* a-InGaZnO$_4$, O atom (bonded to 1 In, 1 Ga and 2 Zn at 1.92 to 2.13 Å), defect-free, melt-quenched sample 7: LAK on r2SCAN geometries (remark: such values missed their lab check; a learned potential made the glass) nuclear quadrupole coupling constant C_Q of ¹⁷O 1.77 MHz